Calculated properties

Formula & Space group & Case & Method & Remark & Result \\
\hline
beta-Ge3N4 & P63/m & Ga on Ge's site & r2SCAN with HSE06 band edges & further charges may be stable & unpaired-spin count for q = 0 1; unpaired-spin count for q = -1 0.00 \\
AuOF & R-3 & interstitial H & r2SCAN with HSE06 band edges & - & unpaired-spin count for q = +1 0.00; unpaired-spin count for q = 0 1 \\
ordered AlAs$_{0.5}$P$_{0.5}$ & P$\bar{4}$m2 & arsenic antisite on the aluminum site & r2SCAN with HSE06 band edges & - & unpaired-spin count for q = +2 0.00; unpaired-spin count for q = +1 1; unpaired-spin count for q = 0 0.00 \\
yttrium carbonate & I2$_{1}$3 & oxygen vacancy, 12b site (0.48, 0, 0.25) & r2SCAN with HSE06 band edges & - & unpaired-spin count for q = +2 0.00; unpaired-spin count for q = +1 1; unpaired-spin count for q = 0 0.00; unpaired-spin count for q = -1 1; unpaired-spin count for q = -2 0.00 \\